First-principles data

With DFT-r2SCAN, we obtain for the (11-20) surface plane of Be7BO7N [P3m1, no. 156] a γ_surf of 1.65 J m-2.
With DFT-r2SCAN, we obtain for the (001) surface of Hf5Zn4 [I4/mmm] a γ_surf of 1.77 J m-2.
With r2SCAN+rVV10, we obtain for the (01-15) surface plane of BaIn2BiSb [R-3m, no. 166] (remark: perhaps lowered by a distortion) a γ_surf of 0.51 J m-2.
With DFT-PBEsol, we obtain for the (001) surface plane of Fe5SiB2 [I4/mcm, no. 140] a γ_surf of 2.66 J m-2.
Calculations on the (013) surface plane of Li2CdSnGe [Imma, no. 74] with DFT-r2SCAN yield a γ_surf of 0.52 J m-2.
Calculations on the (101) surface plane of Au3Ga4Al2 [Immm, no. 71] with DFT-r2SCAN yield a γ_surf of 0.90 J m-2.
With r2SCAN+rVV10, we obtain for the (011) surface plane of Sr2CdAs2 [Cmc21, no. 36] a γ_surf of 0.85 J m-2.
With r2SCAN+rVV10, we obtain for the (11-20) surface plane of Na6Cd2O2(O2)3 [R3m, no. 160] a γ_surf of 1.00 J m-2.
With DFT-r2SCAN, we obtain for the (100) surface plane of Mn2Pd2B [P4/mmm, no. 123] a γ_surf of 1.39 J m-2.
Calculations on the (10-11) surface of Rb2HfW3O12 [R-3m] with r2SCAN+rVV10 (remark: may be polar) yield a γ_surf of 1.47 J m-2.
With r2SCAN+rVV10, we obtain for the (100) surface of PbSn3Se4 [Pm-3m] a γ_surf of 0.32 J m-2.
With DFT-r2SCAN, we obtain for the (111) surface plane of Ir2FeAl [Fm-3m, no. 225] a γ_surf of 2.70 J m-2.
Calculations on the (0001) surface plane of TiCrAs [P-62m, no. 189] (non-spin-polarized) with DFT-PBEsol yield a γ_surf of 2.54 J m-2.
With DFT-r2SCAN, we obtain for the (103) surface plane of ZrFe2Ge2 [I4/mmm, no. 139] a γ_surf of 1.19 J m-2.
With DFT-r2SCAN, we obtain for the (20-23) surface plane of TaBeB [P63/mmc, no. 194] a γ_surf of 3.65 J m-2.
Calculations on the (211) surface plane of Fr2Te [Fm-3m, no. 225] with DFT-r2SCAN yield a γ_surf of 0.20 J m-2.
With DFT-r2SCAN, we obtain for the (100) surface plane of FeAl3 [P4/mmm, no. 123] a γ_surf of 1.34 J m-2.
Calculations on the (10-10) surface of HfNbMn3Zn [P63mc] with DFT-r2SCAN yield a γ_surf of 2.16 J m-2.
Calculations on the (114) surface plane of Co2SnBr6 [I4mm, no. 107] with r2SCAN+rVV10 (remark: perhaps lowered by a distortion) yield a γ_surf of 0.30 J m-2.
Calculations on the (105) surface plane of Y2Fe3RhGe4 [P-4m2, no. 115] with DFT-r2SCAN yield a γ_surf of 1.34 J m-2.
With DFT-r2SCAN, we obtain for the (11-2) surface plane of Nb2V4O9 [Cc, no. 9] (remark: may be polar) a γ_surf of 1.47 J m-2.
With DFT-r2SCAN, we obtain for the (11-1) surface plane of Nd(CO3)2 [C2/c, no. 15] a γ_surf of 0.31 J m-2.
With r2SCAN+rVV10, we obtain for the (010) surface plane of AgAsSe [Pnma, no. 62] a γ_surf of 0.45 J m-2.
Calculations on the (131) surface plane of SrHfSe3 [Cmcm, no. 63] with r2SCAN+rVV10 yield a γ_surf of 0.72 J m-2.
With DFT-r2SCAN, we obtain for the (01-15) surface plane of Ta2Mo2C3 [R-3m, no. 166] a γ_surf of 2.15 J m-2.
Calculations on the (001) surface plane of Mg2GaSbN4 [Pmn21, no. 31] with DFT-r2SCAN (remark: may be polar) yield a γ_surf of 1.51 J m-2.
With DFT-r2SCAN, we obtain for the (010) surface plane of LiInSnSe4 [I212121, no. 24] a γ_surf of 0.37 J m-2.
Calculations on the (001) surface plane of NaAgF4 [I4/mcm, no. 140] with DFT-r2SCAN yield a γ_surf of 0.49 J m-2.
With DFT-r2SCAN, we obtain for the (110) surface of VCrMn4Co6B6 [Pm] a γ_surf of 3.21 J m-2.
With r2SCAN+rVV10, we obtain for the (100) surface of LaTaON2 [I212121] a γ_surf of 1.72 J m-2.
Calculations on the (101) surface plane of NaCdInBi2 [P2/m, no. 10] with r2SCAN+rVV10 yield a γ_surf of 0.40 J m-2.
With r2SCAN+rVV10, we obtain for the (100) surface plane of Ca5P3 [Cmcm, no. 63] a γ_surf of 0.54 J m-2.